Calculated properties

At the r2SCAN+rVV10 level, O8PSbSc2 in Cmmm, orthorhombic shows a conduction-band effective mass of 0.40 m₀. At the DFT-PBEsol level, CdLi2S2Se2Si in Cc, monoclinic shows a conduction-band effective mass of 0.22 m₀. At the r2SCAN+D3(BJ) level, ScBi3Sb2Te9 in P3m1 shows a conduction-band effective mass of 0.27 m₀. At the LMBJ level, Sr2AuAsO6 in C2/m (+1.5% biaxial strain in the (010) plane) shows a conduction-band effective mass of 2.74 m₀. At the DFT-PBEsol level, AsAu2Ba4P in P2/m, monoclinic (remark: doubtful) shows a conduction-band effective mass of 0.24 m₀. At the r2SCAN+rVV10 level, CSe2 in Pa-3, cubic (remark: doubtful: the result may have an error that comes from the set-up or the analysis) shows a conduction-band effective mass of 2.18 m₀. At the optB86b-vdW level, rock-salt SrO in Fm-3m shows a conduction-band effective mass of 0.51 m₀. Experiment gives it an electron mass of 0.77 m_e (polaron, Hall mobility). At the DFT-r2SCAN level, CsO8ScSe2 in P-3m1, trigonal shows a conduction-band effective mass of 0.67 m₀.